Calculated properties

tetragonal rutile SnO2, substitutional N on the O site (N_O), charge state -1 by PBEsol → on-site force constant of N (softest direction) 2.6 eV/Å², on-site force constant of N (intermediate direction) 22.5 eV/Å², on-site force constant of N (stiffest direction) 33.2 eV/Å²
diamond cubic Si (Fd-3m), N on Si's site, neutral, 1 unpaired electron, N relaxed off the site by HSE06 (remark: from a small supercell, whose images affect the defect strongly) → on-site force constant of N (softest direction) 5.4 eV/Å², on-site force constant of N (intermediate direction) 19.6 eV/Å², on-site force constant of N (stiffest direction) 19.6 eV/Å²
monoclinic HfO2 (P21/c), N on O's site, threefold O site, charge -1 by r²SCAN → on-site force constant of N (softest direction) 5.2 eV/Å², on-site force constant of N (intermediate direction) 20.6 eV/Å², on-site force constant of N (stiffest direction) 37.5 eV/Å²
cubic BAs (F-43m), N on As's site, neutral by r²SCAN → on-site force constant of N (in any direction) 16.0 eV/Å²
monoclinic ZrO2, substitutional N on the O site (N_O), threefold-coordinated O site, -1 charge state by r²SCAN → on-site force constant of N (softest direction) 4.5 eV/Å², on-site force constant of N (intermediate direction) 17.7 eV/Å², on-site force constant of N (stiffest direction) 32.7 eV/Å²
zincblende InP, substitutional N on the P site (N_P), charge-neutral by PBEsol → on-site force constant of N (in any direction) 10.4 eV/Å²
zincblende SiC, N in an interstitial position (N_i), neutral charge state with 1 unpaired electron by PBEsol (remark: from a small supercell, whose images affect the defect strongly; rough, as its distortion may be an artifact of one k-point) → on-site force constant of N (softest direction) 3.6 eV/Å², on-site force constant of N (intermediate direction) 38.8 eV/Å², on-site force constant of N (stiffest direction) 45.9 eV/Å²
bixbyite In2O3, substitutional N on the O site (N_O), net charge +3 e, 2 unpaired e⁻, N relaxed away from the ideal site by PBEsol (remark: rough, as an atom is too loosely held to be harmonic) → on-site force constant of N (softest direction) 2.6 eV/Å², on-site force constant of N (intermediate direction) 6.0 eV/Å², on-site force constant of N (stiffest direction) 48.4 eV/Å²
zincblende BP (F-43m, No. 216), substitutional N on the P site (N_P), charge-neutral by HSE06 → on-site force constant of N (in any direction) 20.4 eV/Å²
zincblende BN by PBEsol → on-site force constant of N (in any direction) 37.6 eV/Å²
tetragonal GeO2, substitutional N on the O site (N_O), charge state -1 by PBEsol → on-site force constant of N (softest direction) 5.6 eV/Å², on-site force constant of N (intermediate direction) 30.5 eV/Å², on-site force constant of N (stiffest direction) 43.5 eV/Å²